{"formula": "bare a-HfO2", "case": "C atom (in C2H5O; bonded to 3 H and C) of reacted EtOH (split into C2H5O (on Hf) and H (on O)), coverage 0.84 per nm²", "xc": "PBEsol ΔSCF on r2SCAN+rVV10 geometries", "remark": "not checked against measurements; one small patch, and a learned potential made the glass; other products may be lower", "C 1s BE shift relative to the free EtOH molecule (C bonded to 3 H and C) [eV]": -0.58}
{"formula": "ZnInGaO4 (IGZO)", "sg": "R3m", "case": "silicon substituting for oxygen, ordered model, (1 Zn + 3 In)-coordinated O site, charge +4, Si relaxed off the site, like an interstitial beside a vacancy", "xc": "r²SCAN", "distance of the silicon atom from its nominal lattice position [Å]": 3.08}
{"formula": "O monovacancy near the interface of Al2O3-capped, As-terminated GaAs(001)", "case": "1.8 Å into the amorphous Al2O3 from interface 1, the upper As-terminated (001) face of GaAs against Al2O3, total charge +2, reaction: H in the O vacancy + H on a nearby anion → the vacancy + H2", "xc": "r2SCAN + transition-state theory with a kT/h prefactor", "remark": "one path at one site in one model; a carrier stays in the bands, so the reacting atoms have another charge; a lower spin state wasn't relaxed; not checked against measurements", "log₁₀ of the forward reaction rate (s⁻¹) including zero-point energy at 125 °C": 3.2, "log₁₀ of the forward reaction rate (s⁻¹) including zero-point energy at 400 °C": 7.4, "log10 of the backward rate constant in s⁻¹, including ZPE correction, at 125 °C": -18.7, "log10 of the backward rate constant in s⁻¹, including ZPE correction, at 400 °C": -5.6}
{"formula": "Si (elemental silicon)", "case": "gold–germanium defect pair (Au_Si–Ge_Si), charge +1, spin 1, about Cs symmetry, nucleus: Ge with 3 Si at 2.39 to 2.40 Å and 1 Au at 2.57 Å, part of the defect, 2.57 Å from the atom with the most spin", "xc": "r2SCAN on HSE06 geometries", "remark": "the ground state is unsure; the isotropic part lacks core polarization", "isotropic hyperfine coupling A_iso of the ⁷³Ge nucleus [MHz]": 0.93, "anisotropic ⁷³Ge hyperfine coupling constant b (A∥ = a + 2b) [MHz]": -0.44}
{"formula": "clean Si0.5Ge0.5(100)-p(2×2) surface with buckled dimers", "case": "one impact of a neutral 50 eV Ar atom, incident along the normal, on a line that passes 0.80 Å from Ge at the top and 1.81 Å from Ge 1.5 Å below the top, slab at 0 K, at the moment of the greatest force on the projectile", "xc": "r²SCAN", "remark": "not checked against measurements; one trajectory, not a mean", "potential energy change ΔE_pot from the resting slab and far-off projectile [eV]": 21.71}
{"formula": "O vacancy near the interface of Al2O3/SiO2 on Si(001)", "case": "0.9 Å into the amorphous SiO2 from interface 4, the lower (001) face of Si against SiO2, at a site bonded to 2 Si", "xc": "HSE", "remark": "one site in one model; one charge is only metastable; includes a wider rearrangement of the stack; not converged with the cell's size; this method missed its lab check; includes rebonding", "offset ΔQ of the potential energy minima in the configuration coordinate diagram, +1/0 [amu^½ Å]": 20.8}
{"formula": "NbN (niobium mononitride)", "sg": "P-6m2", "case": "potassium diffusing by the vacancy mechanism, on Nb's site, paired with a vacancy of Nb", "xc": "RPBE on r2SCAN geometries", "remark": "the same calculation in r2SCAN missed its lab check; a structure wasn't relaxed in its final electronic state", "Q at fixed vacancy concentration [eV]": 2.11}
{"formula": "amorphous InGaZnO_x (In/Ga/Zn molar ratio 3/2/1)", "case": "O atom (bonded to 2 In and 1 Ga; 3.55 Å from the defect) at an O vacancy (charge 0; the missing O was bonded to 2 In, 1 Ga and 1 Zn; nearest metals Ga at 1.5 Å, In at 2.1 Å, In at 2.6 Å, Zn at 2.9 Å and Zn at 3.0 Å)", "xc": "r²SCAN", "remark": "not checked against measurements; a learned potential made the glass; with the core hole its sign may differ", "initial-state ΔBE(O 1s) vs. the O mean in the defect-free film [eV]": 0.08, "initial-state chemical shift of the O 1s XPS binding energy from the same atom's defect-free value [eV]": -0.02}
{"formula": "gas-phase protolysis TiCpCl3 + CH3OH → Ti(CH3O)Cl3 + CpH", "xc": "ωB97X-D3(BJ)", "ΔS_r(T = 298 K, P = 1 bar) [J/(mol K)]": 15.9, "ΔZPVE from reactants to products [kJ/mol]": -5.5}
{"formula": "the reaction N2O* → N2* + O* on Ru(0001) precovered with 2.9 tmm per nm²", "case": "1.02 nm² cell, tmm: trimethylenemethane", "xc": "rev-vdW-DF2", "remark": "not checked against measurements", "energy change of the surface reaction, each species adsorbed on its own [eV]": -2.51}
{"formula": "dissociation of adsorbed cyclo[C(CH3)CH2CH2CH2CH] into adsorbed cyclo[C(CH3)CH2CH2CHCH] and adsorbed H on the Al-terminated D023 ZrAl3(110) slab", "xc": "harmonic transition-state theory on rev-vdW-DF2", "remark": "this method missed its lab check on barriers", "log10 k_fwd (s⁻¹) at 200 °C": 3.5, "log10 k_fwd (s⁻¹) at 300 °C": 5.2, "log10 k_fwd (s⁻¹) at 400 °C": 6.3, "log10 of the reverse rate constant in s⁻¹ at 300 °C, per site at unit coverages": 4.2, "log10 of the reactive uptake coefficient per gas-surface collision at T = 300 °C": -5.2}
{"formula": "N vacancy near the SiO2/polar-GaN interfaces", "case": "1.3 Å into the GaN from interface 1, the Ga face, (0001), of GaN against SiO2", "xc": "HISS", "remark": "one site in one model; the defect moves or rebonds away from this site; includes a wider rearrangement of the stack; an unsure charge correction; the same calculation in HSE06 missed its lab check", "(+3/+1) charge transition level above the VBM of GaN [eV]": 2.49}
{"formula": "clean GaAs(110) surface", "case": "reaction Al (adatom) + Ga (top layer) → Al (top layer) + Ga (adatom) (an adatom's exchange into the top layer), 1.35 nm² cell", "xc": "HSE06-D3(BJ)//r2SCAN+rVV10", "remark": "not checked against measurements", "reverse activation energy, taken as the largest rise from a minimum to a saddle point [eV]": 1.58}
{"formula": "dissociation of adsorbed MoOF4 into adsorbed MoF4 and O on CH3-precovered Mo(110) (7.1 CH3 per nm²)", "case": "1.12 nm² cell", "xc": "RPBE//rev-vdW-DF2", "remark": "the layer rearranges into a higher form than its reference, and a lower one may exist; the reactant is unbound in this method, so this means little", "transition-state energy relative to the adsorbed reactant [eV]": 0.36}
{"formula": "Hf at the coincidence interface of Cu(111) with Ta-terminated WC-type TaN(0001)", "case": "one solute atom per 0.66 nm², matched at 4:3 surface cells, rotated by 30°, TaN strained by -0.6% and -0.6%", "xc": "RPBE", "remark": "the same calculation in r2SCAN missed its lab check; an idealized interface, with no sites tried inside the TaN; the conductor would break within itself first", "effect of solute on work of separation, per solute atom, Rice-Wang (positive = cohesion-enhancing, negative = embrittling), Cu-side fracture surface carrying the solute [eV]": 0.15}
{"formula": "amorphous In-Zn oxide (In:Zn = 1:5)", "case": "In atom (neighbours O at 2.11, 2.12, 2.12, 2.22 and 2.25 Å; nearest metal Zn at 3.07 Å; 3.85 Å from the defect) at an O vacancy holding one H (charge 0; as H on metal; the missing O was bonded to 1 In and 3 Zn; nearest metals Zn at 1.7 Å, Zn at 2.0 Å, Zn at 2.2 Å, In at 2.7 Å and Zn at 3.2 Å)", "xc": "LAK on r2SCAN geometries", "remark": "a learned potential made the glass", "integrated s spin density within the atom's PAW sphere [electrons]": 0.002, "p-projected spin density integrated over the atomic PAW sphere [electrons]": 0.003, "d component of the site-projected spin magnetisation (PAW sphere) [electrons]": 0.001}
{"formula": "gaseous Os(C10H16)(cod) (C10H16 has SMILES C=C[CH-]CCC(C)=C([CH2-])C)", "case": "from the crystal with space group Pbca, 8 formula units per primitive cell, hypothetical packing copied from the Ru analogue", "xc": "rev-vdW-DF2", "total dipole moment [D]": 1.31, "mean r(Os–C) [Å]": 2.229}
{"formula": "Ga3AlP4", "sg": "P-43m", "case": "rhenium substituting for gallium, an ordered alloy, in the growth that favours it most, with chemical potentials relative to the elements of -0.13 eV for Re and -0.39 eV for Ga", "xc": "r2SCAN with HSE06 band edges", "remark": "the defect may not keep this charge in a larger cell; not checked against measurements", "formation energy at the VBM for charge state +3 [eV]": 2.44}
{"formula": "Si on Hf's site near the interface of orthorhombic Hf0.5Zr0.5O2(100) on amorphous SiO2", "case": "0.1 Å into the amorphous SiO2 from interface 1, at a site bonded to 6 O", "xc": "HSE", "remark": "one site in one model; a metastable level; includes a wider rearrangement of the stack; not converged with the cell's size; this method missed its lab check; includes rebonding", "optical charge transition level from -1 to 0 with respect to the VBM of orthorhombic-phase Hf0.5Zr0.5O2, positive upward [eV]": 3.61, "reorganization energy in the final charge state, q = -1 → 0 [eV]": 1.89, "offset ΔQ of the potential energy minima in the configuration coordinate diagram, 0/-1 [amu^½ Å]": 6.7}
{"formula": "transition state of the first step in aqueous-phase In-As cleavage of the InAs model compound In(OH)2(H2O)-AsH2 by H2O", "case": "1 further explicit water, in pure water, hydrolysis; at this point: 3 H transfers", "xc": "ωB97M-V/SMD//B3LYP-D4", "Wiberg bond index (WBI) for the In-As bond to the departing group": 0.73, "IAO charge on the central In atom [e]": 1.41, "q_IAO(leaving As) [e]": 0.04}
{"formula": "cyclo[CCHCHCHCH] adsorbed on Al-terminated γ-TiAl(110) precovered with 15.3 Al per nm²", "case": "1.37 nm² cell", "xc": "rev-vdW-DF2", "remark": "this method missed its lab check on clean surfaces", "E_f (vs. CH4(g), H2(g)) [eV]": 5.26, "shift in adsorption energy vs. the clean surface (positive if weaker) [eV]": -0.55}
{"formula": "gallium zinc oxide (amorphous, 2 Ga per 1 Zn)", "case": "O atom (bonded to 1 Ga and 3 Zn; to 1 Ga and 2 Zn without the defect; 2.87 Å from the defect) at interstitial H (charge -1; as H on metal; nearest metals Ga at 1.6 Å, Zn at 1.8 Å, Ga at 2.9 Å, Ga at 3.2 Å and Zn at 3.2 Å)", "xc": "LAK on r2SCAN geometries", "remark": "such values missed their lab check; a learned potential made the glass; usually not the lowest form at this charge; the sign means little, as η is near 1", "nuclear quadrupole coupling constant C_Q of ¹⁷O [MHz]": -2.94}
{"formula": "indium zinc oxide (amorphous, 1 In per 1 Zn)", "case": "In atom (bonded to 6 O at 2.10 to 2.39 Å), defect-free, quenched sample 6", "xc": "HSE06 on r2SCAN geometries", "remark": "such values missed their lab check, which had only other elements; a learned potential made the glass; the sign means little, as η is near 1", "C_Q (e²qQ/h) of ¹¹⁵In [MHz]": 181}
{"formula": "amorphous InGaZnO_x (In/Ga/Zn molar ratio 1/2/1)", "case": "O atom (neighbours Ga at 1.85 Å (which has 4 O), Ga at 2.03 Å (5 O), In at 2.21 Å (4 O); 3.55 Å from the defect) at an O vacancy with one H 3.4 Å away (charge 0; as H on metal; the missing O was bonded to 1 In, 2 Ga and 1 Zn; the metals nearest to the vacant site are In at 1.8 Å, Zn at 2.0 Å, Ga at 2.5 Å, Ga at 3.2 Å and Ga at 3.3 Å)", "xc": "LAK on r2SCAN geometries", "remark": "not checked against measurements; a learned potential made the glass; this form is never the stable one in HSE06", "isotropic hyperfine interaction constant of the ¹⁷O nucleus [MHz]": -33.2, "smallest-magnitude principal value of the ¹⁷O hyperfine tensor [MHz]": -22.6, "oxygen-17 principal hyperfine parameter A of intermediate magnitude [MHz]": -22.7, "principal value of A(¹⁷O) with the largest magnitude [MHz]": -54.1}